Simulation summary

Task: estimate the DFT-r2SCAN result for Cu2 Ge1 S3 [No. 36].
Answer: magnetic moment 0.00 Bohr magnetons per atom

Task: estimate the optB86b-vdW result for Cl4 Cs1 In1 [No. 137].
Answer: magnetic moment 0.00 Bohr magnetons per atom

Task: estimate the DFT-r2SCAN result for B3 K1 Na2 O6 [No. 2].
Answer: magnetic moment 0.00 Bohr magnetons per atom

Task: estimate the HSE06+D3 result for Ag1 Ba1 Te3 Y1 [No. 63].
Answer: magnetic moment 0.00 Bohr magnetons per atom

Task: estimate the r2SCAN+rVV10 result for Rb2PdS2 [Immm].
Answer: magnetic moment 0.00 Bohr magnetons per atom

Q: What does DFT-r2SCAN give for Nb3As2Se5 [I4mm]?
A: The magnetic moment is 0.00 Bohr magnetons per atom.

Q: What does DFT-r2SCAN give for Ag1 S2 Ta1 [No. 187]?
A: The magnetic moment is 0.00 Bohr magnetons per atom.

Task: estimate the DFT-r2SCAN result for ordered PaSb₀.₅P₀.₅ [No. 166].
Answer: magnetic moment 0.00 Bohr magnetons per atom

Q: What does r2SCAN+rVV10 give for Cl2 Ru3 Y4 [No. 139]?
A: The magnetic moment is 0.00 Bohr magnetons per atom.

Q: What does DFT-r2SCAN give for cubic perovskite NaSbO₃?
A: The magnetic moment is 0.00 Bohr magnetons per atom.

Task: estimate the DFT-r2SCAN result for Mg2 Pd1 Pt4 Zn3 [No. 99].
Answer: magnetic moment 0.00 Bohr magnetons per atom

Task: estimate the DFT-HSE06 result for LiNbO3-type ZnTiO₃.
Answer: magnetic moment 0.00 Bohr magnetons per atom

Q: What does vdW-DF3-opt2 give for I1 Sc1 Te1 [No. 59]?
A: The magnetic moment is 0.00 Bohr magnetons per atom.

Task: estimate the DFT-r2SCAN result for ScMg6 [R-3m].
Answer: magnetic moment 0.00 Bohr magnetons per atom

Task: estimate the r2SCAN+D4 result for Cl3 S4 Sc1 Ti2 [No. 147].
Answer: magnetic moment 0.00 Bohr magnetons per atom

Task: estimate the r2SCAN+D3 result for Ba2 H6 Os1 [No. 225].
Answer: magnetic moment 0.00 Bohr magnetons per atom